Within HSE06, the Al_Hf-La_Hf complex in o-HfO2 (Pca2_1, No. 29) (remark: the host may rearrange around Al_Hf–La_Hf(0)) is found to have a complex binding energy for neutral defects (energy released on pairing) of 1.61 eV.